Calculated properties

InGaZnO₄ (space group R3m) doped with 1.4×10²¹ cm⁻³ S on 2.78% of the O sites, Ga, Zn in separate layers, ordered array of neutral dopants, site adjacent to 1 Ga and 3 Zn atoms, undoped-host r2SCAN cell, site point group Cs, SOC off / LAK on r²SCAN geometries (remark: not checked against measurements; another form is close in energy, and other methods may prefer it) / doped-to-undoped conduction band velocity ratio at the filling level for one electron per dopant, corrected for supercell band folding: 1 / Bloch character of the unfolded conduction band at the filling level for one electron per dopant atom: 97 % / S character of the CB (at E_F for 1 e⁻ per dopant): 1.4 % / projection of the pristine host conduction band onto the atom the dopant replaces, at the Fermi energy assuming one electron per dopant: 1.2 %
gaseous CdBr2, name: cadmium dibromide / binary-encounter-Bethe (BEB) theory on Hartree-Fock orbitals with an ωB97M-V threshold (remark: this method missed its lab check) / total electron ionization (EI) cross-section maximum: 11.9 Å²
initially unterminated α-Al₂O₃(0001) carrying O-to-2 Cl replacements at 2.9 per nm², recoil ejection of AlCl from the surface, kick along the outward normal to the group fragment of 1 Al and 1 Cl as a whole with ligands that it shared with its neighbours, which has 3 Al-O and 1 Cl-Al bonds to the surface and whose Al lies 2.31 Å below the highest atom, 1.37 nm² cell at 0 K / HSE06 on r²SCAN geometries (remark: not checked against measurements) / frozen-atom removal energy (to take neutral fragment of 1 Al and 1 Cl far away with every atom frozen): 11.64 eV
orthorhombic PtSi (Pnma), unsupported 1.79-nm-thick nanosheet with (001) faces, made, [100] transport at 300 K, 24 atomic layers, two Si-terminated surfaces with an as-cut outer Si–Pt interlayer distance of 0.66 Å / PBEsol + non-self-consistent spin-orbit coupling on rescaled r²SCAN geometries (remark: not checked against measurements) / ballistic conductance divided by width (G_b/W): 7.89 G₀/nm / area-specific ballistic conductance G_bal/A: 0.344 ×10¹⁵ S/m² / ratio of ballistic conductance per cross-sectional area to that of the bulk: 0.763 / relative conductivity σ/σ_bulk (constant-τ approximation, same τ for both): 0.603
anatase TiO₂(001) hydroxylated to 4.7 terminal OH groups/nm², surface Ti atom (bonded to 6 O; 1.4 Å below the adsorbate-free surface's top heavy atom; one of 2 alike) beside intact adsorbed butanal, adsorption density 0.78 nm⁻² / HSE06 ΔSCF on r²SCAN+rVV10 geometries (remark: the real surface's full reconstruction is left out; at best metastable, as a reacted form is lower; a bond of the surface opens; less sure for a transition metal in a compound) / Ti 2p3/2 relative binding energy (substrate line set to zero): 0.06 eV
aqueous conversion of [Mn(C2O4)(OH)(H2O)3]⁻ (octahedral, sextet, ligand bound by 2 carboxyl O) to [Mn(C2O4)(OH)(H2O)]⁻ (tetrahedral, sextet, ligand bound by 2 carboxyl O), balanced by liquid water; ligand, in any protonation state: oxalate / PBE0-D3(BJ)/SMD//B3LYP-D4 with no outer waters (remark: not checked against measurements) / standard free energy change ΔG° at 25 °C: -1.1 kJ/mol
SiO₂ on strain-free, (001)-oriented Si₀.₇₅Ge₀.₂₅, O atom (bonded to 2 Si at 1.60 to 1.63 Å with an angle of 133°; 3.3 Å from the defect's centre; 1.3 Å into the amorphous SiO2 from the interface) at a Ge dangling bond (backed by three Si) (charge 0; spin moment 1 μB; 0.6 Å into the Si0.75Ge0.25 from the interface) in a stack / r²SCAN ΔSCF on HSE06 geometries (remark: atoms' shifts narrowly missed their lab check; one small model of the interface; the alloy is an ordered stand-in; the mean of any spin-split line) / O 1s XPS peak shift toward higher binding energy from the average position inside the amorphous SiO₂ before the defect is introduced: -0.95 eV
gaseous SeCl(OSiMe3), name: chloro(trimethylsiloxo)selenium / r²SCAN-D4//ωB97X-D3(BJ) (remark: not checked against measurements) / vertical ionization potential: 8.37 eV / adiabatic IP: 7.96 eV / EA (vertical): 0.25 eV / electron affinity (adiabatic): 1.97 eV / VDE of the anion: 3.26 eV
tetragonal Al₂Cu (I4/mcm), (100) slab, C16 structure, 18.0 Å slab, relaxed in the 1×1 cell, a cut that shares one atomic plane's atoms between the two sides, with Al outermost on both sides, on one of the slab's two faces, for the Cu atom 0.71 Å below the outermost atom / r²SCAN / outward displacement from the ideal bulk position: -0.10 angstrom / in-plane shift Δr_∥ from the bulk lattice site: 0.01 angstrom / Bader charge: -1.43 e / shortest Cu-Cu interatomic distance: 2.379 angstrom
the aqueous conversion of [Sc(C4H5O6)(H2O)6]²⁺ (dodecahedral, singlet, ligand bound by 1 alcohol OH and 1 carboxyl O, protonated at alcohol O, carboxyl O and coordinated alcohol O) to [Sc(C4H5O6)(H2O)7]²⁺ (square antiprismatic, singlet, ligand bound by 1 carboxyl O, protonated at alcohol O ×2 and carboxyl O), balanced by liquid water; ligand, in any protonation state: L-tartrate / ωB97M-V/SMD//B3LYP-D4 with no outer waters (remark: not checked against measurements) / standard free energy change ΔG° at 25 °C: 9.7 kJ/mol
orthorhombic Si₂N₂O (Cmc2₁), boron–carbon defect pair (B_Si–C_N), charge state 0 / r²SCAN (remark: such values missed their lab check) / initial-state O 1s core-level shift ΔE_B with respect to the perfect crystal for the atom at 1.8 Å from the defect centre: 0.01 eV / mean initial-state N 1s binding energy shift of 2 atoms at 2.0 Å from the defect centre, relative to the pristine crystal: -0.41 eV / N 1s binding energy shift from the defect-free crystal in the initial-state approximation, for one atom 3.0 Å from the defect centre (lower value of 2 site types at this distance): 0.16 eV / initial-state N 1s core-level shift (CLS, binding-energy scale) from pristine bulk for one atom in the shell 3.0 Å from the defect center, higher in value of the shell's 2 site classes: 0.35 eV / O 1s binding energy shift from the defect-free crystal in the initial-state approximation, for one atom 3.1 Å from the defect centre (lower value of 2 site types at this distance): 0.21 eV / initial-state O 1s core-level shift (CLS, binding-energy scale) from pristine bulk for one atom in the shell 3.1 Å from the defect center, higher in value of the shell's 2 site classes: 0.40 eV
InGaZnO₄ (amorphous, surface OH: 6.9 nm⁻²), band of the O-H stretch of weakly hydrogen-bonded OH bonded to two Zn (one mode per cell) at the reacting site after the step O-H* + O-MoO2Cl* → (O)2MoO2* + HCl (earlier: MoO2Cl2 binds at O-H and loses Cl as HCl), simulation cell of 1.2 nm² / rev-vdW-DF2 (remark: one small patch, and a learned potential made the glass; the product may have lower forms) / average length of the bonds undergoing the stretching vibration: 0.975 angstrom
amorphous Ga-Zn oxide (Ga:Zn = 1:5), Zn atom (bonded to 3 O; to 4 O without the defect; 2.53 Å from the defect) at an O vacancy (charge +2; the missing O was bonded to 1 Ga and 3 Zn; nearest metals Zn at 2.3 Å, Zn at 2.4 Å, Zn at 2.5 Å, Ga at 3.1 Å and Zn at 3.4 Å) / r²SCAN (remark: not checked against measurements; a learned potential made the glass; includes a lasting rearrangement of the glass; without the cell's charged background, about 0.2 eV higher per unit of positive charge; with the core hole its sign may differ) / Zn 1s BE shift (initial state only) vs. mean Zn BE of the defect-free film: 0.76 eV / initial-state zinc 1s core-electron binding energy minus that of the same atom without the defect: 0.98 eV
ZnO, carbon incorporated on the oxygen sublattice (C_O), overall spin moment 2 μB when the defect charge is 0, 1 μB when it is -1 / HSE06 (remark: such energies were too low in their lab check) / Franck-Condon photoionization energy for electron release from charge -1: 1.07 eV / vertical luminescence energy for valence-band hole capture, initial defect charge -1: 1.47 eV
beta-Si3N4 (P63/m), interstitial Zn, neutral, 1e20 defects/cm³ / r²SCAN + T-matrix and Boltzmann transport (remark: this method missed its lab check; this method makes the pure crystal's conductivity far too high; rough, as an atom is too loosely held to be harmonic) / mean phonon-defect scattering rate at 2 THz (force-constant perturbation only): 0.73 ns⁻¹ / mean phonon-defect scattering rate at 3 THz (force-constant perturbation only): 17 ns⁻¹ / mean phonon-defect scattering rate at 4 THz (force-constant perturbation only): 12 ns⁻¹ / mean phonon-defect scattering rate at 6 THz (force-constant perturbation only): 62 ns⁻¹ / mean phonon-defect scattering rate at 8 THz (force-constant perturbation only): 83 ns⁻¹ / mean phonon-defect scattering rate at 12 THz (force-constant perturbation only): 140 ns⁻¹
cleavage of the Si–N bond by aqueous F⁻ in the SiF₃-NHCH₃ cluster model of SiCN, associative pathway, 3 additional explicit waters, etchant concentration 1 mol/L / ωB97M-V/SMD//B3LYP-D4 (remark: this method missed its lab check; ωB97M-V's Si-N barriers are far below those from measured etch rates) / ΔG‡ at 25 °C (maximum rise in G from the reactants or any prior minimum): 43.7 kJ/mol / log10 k (Eyring, per bond, k in s⁻¹, 25 °C, 1 M etchant): 5.1
a-C:H with 36 at.% H (modeled as C₉₆H₅₄), reaction C=C + HCl → C(Cl)-CH of one molecule with one C=C bond, typical C=C site, d = 1.32 Å, attacked C bonded to 3 C, opposite C bonded to 3 C at 116° and 126° to the C=C bond / r²SCAN+rVV10 (remark: the glass is a bond-switching model) / ZPE correction to the energy of the unreacted molecule next to the bond (relative to the free gas and bare glass): 0.04 eV / ZPVE contribution to the reaction energy ΔE_r (w.r.t. the gas-phase reactant and guest-free glass): 0.18 eV
ZrHfO₄ (Pc), silicon–vacancy defect pair (Si_Hf–V_O), at an O site coordinated by 2 Hf and 2 Zr (mean distance 2.19 Å), magnetic moment 1 μB in charge state +1 and 0 μB in charge state 0, metastable configuration in charge state 0 / HISS (remark: one charge is never the lowest (negative U); the host also self-traps holes; such values missed their lab check) / spectral width of the emission at T = 0 K (h⁺ capture, initial q = 0): 0.51 eV
In-Ga-Zn oxide (amorphous, 2:1:2 metal atomic ratio), Ga atom (neighbours O at 1.81, 1.83 and 1.91 Å; H at 1.52 Å; nearest metal In at 3.01 Å; 1.52 Å from the defect) at an O vacancy with one H 3.5 Å away (charge -1; as H on metal; the missing O was bonded to 1 In, 1 Ga and 1 Zn; the metals nearest to the vacant site are Zn at 1.7 Å, In at 1.9 Å, In at 2.4 Å, Zn at 3.3 Å and In at 3.4 Å) / HSE06 ΔSCF on r²SCAN geometries (remark: not checked against measurements; a learned potential made the glass; it may ionize in a larger cell; metals trap two of the electrons, and in HSE06 such forms are almost never as stable as charge +1; without the cell's charged background, about 0.2 eV higher per unit of positive charge) / core-electron binding energy shift ΔCEBE of Ga 2p from the Ga mean in the defect-free film: 0.09 eV
In-Ga-Zn oxide (amorphous, 3:2:1 metal atomic ratio), O atom (bonded to 2 In and 2 Ga; to 2 In and 1 Ga without the defect; 3.21 Å from the defect) at an O vacancy (charge 0; the missing O was bonded to 2 In and 1 Ga; nearest metals In at 1.7 Å, In at 1.9 Å, Ga at 2.6 Å, Ga at 3.1 Å and Ga at 3.4 Å) / r²SCAN (remark: not checked against measurements; a learned potential made the glass; with the core hole its sign may differ) / O 1s BE shift (initial state only) vs. mean O BE of the defect-free film: -0.14 eV / initial-state oxygen 1s core-electron binding energy minus that of the same atom without the defect: 0.01 eV
amorphous InZnO_x (In/Zn = 1/2), O atom (of those within 4 Å) whose 1s level changes most at an O vacancy holding one H (charge +1) / LAK ΔSCF on r²SCAN geometries (remark: not checked against measurements; a learned potential made the glass; some sites include a lasting rearrangement of the glass) / O 1s binding energy shift scatter (1σ, 21 sites): 0.29 eV
the reaction Rh(acac)2* + H* → Rh(acac)* + Hacac* on Rh(100), Hacac: acetylacetone (enol), acac: acetylacetonate / rev-vdW-DF2 (remark: this method missed its lab check; the saddle is only one stage's, and another may be higher; DFT didn't follow the whole path) / activation barrier with respect to the separately adsorbed reactants: 1.07 eV
gaseous SiCl2(thf), name: dichloro(tetrahydrofuran)silicon / binary-encounter-Bethe (BEB) theory on G0W0 levels//ωB97X-D3(BJ) (remark: this method missed its lab check) / total electron ionization (EI) cross-section maximum: 22.9 Å²
H-terminated Si(110) (apart from the reaction site), band of the As-H stretch of AsH2 bonded to Ge (one mode per cell) at the reacting site after the step AsH3(g) → AsH2* + H* (at two bonded surface atoms (bare Ge and bare Ge)), simulation cell of 1.3 nm² / PBEsol (remark: not checked against measurements; the product may have lower forms; rough, from few k-points) / infrared band strength per cell, summed over the two in-plane axes: 26 km/mol